Simulation summary

We ran PBEsol on orthorhombic PdNi₂Pt₃Ca₃Ge₆ (space group F222) and found that its volumetric mass density is 8.522 g/cm^3, its mean distance to the closest neighbouring atom is 2.557 Å, its cell length a is 5.917 Å, its unit-cell parameter b is 10.09 Å, its c is 17.82 Å and its mean nearest-neighbour (NN) distance of palladium for a coordination number of 4 is 2.572 Å.
Experiment gives CdGeO3 (diopside type, C2/c) a density of 5.7 g/cm³ (direct density measurement). When CdGeO3 (space group R-3c) is calculated with r²SCAN, the volumetric mass density is 7.457 g/cm^3, the mean distance to the closest neighbouring atom is 1.973 Å, the cell length a is 5.274 Å, the c is 12.93 Å and the mean nearest-neighbour (NN) distance of cadmium for a coordination number of 3 is 2.205 Å.
When AlGaGe4Sb2 (space group I-4) is calculated with r²SCAN, the volumetric mass density is 4.992 g/cm^3, the mean distance to the closest neighbouring atom is 2.524 Å, the cell length a is 5.930 Å, the c is 11.94 Å, the mean nearest-neighbour (NN) distance of gallium for a coordination number of 4 is 2.472 Å and the mean nearest-neighbour (NN) distance of aluminum for a coordination number of 4 is 2.495 Å.
We ran PBEsol on orthorhombic NiCu₃Au₅ (space group Fmm2) and found that its volumetric mass density is 15.73 g/cm^3, its mean distance to the closest neighbouring atom is 2.654 Å, its cell length a is 3.674 Å, its unit-cell parameter b is 11.94 Å, its c is 11.87 Å and its mean nearest-neighbour (NN) distance of copper for a coordination number of 12 is 2.727 Å.
We ran r²SCAN on monoclinic Al₁₀IrCuCo₈ (space group P2/m) and found that its volumetric mass density is 7.104 g/cm^3, its mean distance to the closest neighbouring atom is 2.436 Å, its cell length a is 6.976 Å, its unit-cell parameter b is 4.045 Å, its c is 8.596 Å and its lattice angle β of the conventional cell is 106.1 deg.
When orthorhombic Zn₂MoZr₃ (space group Cmmm) is calculated with r²SCAN, the volumetric mass density is 7.473 g/cm^3, the mean distance to the closest neighbouring atom is 2.847 Å, the cell length a is 4.694 Å, the unit-cell parameter b is 13.88 Å, the c is 3.414 Å and the mean nearest-neighbour (NN) distance of zirconium for a coordination number of 14 is 3.080 Å.
We ran r²SCAN on LaYPt4Ni6 (space group Immm) and found that its volumetric mass density is 11.94 g/cm^3, its mean distance to the closest neighbouring atom is 2.610 Å, its cell length a is 5.114 Å, its unit-cell parameter b is 8.342 Å, its c is 8.871 Å and its mean nearest-neighbour (NN) distance of yttrium for a coordination number of 18 is 3.178 Å.
We ran PBEsol on orthorhombic CuCsFr₃Br₃ (space group Amm2) and found that its volumetric mass density is 4.740 g/cm^3, its mean distance to the closest neighbouring atom is 3.610 Å, its cell length a is 5.150 Å, its unit-cell parameter b is 14.54 Å, its c is 10.34 Å and its mean nearest-neighbour (NN) distance of francium for a coordination number of 6 is 3.651 Å.